1. ordered In₀.₂₅Ga₀.₇₅Sb₀.₅As₀.₅ (P2₁, no. 4): the study of doping limits (r2SCAN+rVV10, against HSE06's band edges) p-type doping limit above the valence-band top -0.80 eV, n-type doping limit below the conduction-band bottom -0.33 eV
2. Zr₃Pt₁₀Au₂ (P3m1, no. 156): GGA-PBEsol calculated band gap 0.00 eV
3. Sc₂Ge₃Te (Cmcm, no. 63): r²SCAN bulk modulus 71 GPa
4. Cu₃BSe₃ (Pnma, no. 62): HSE06+D3 calculated band gap 0.66 eV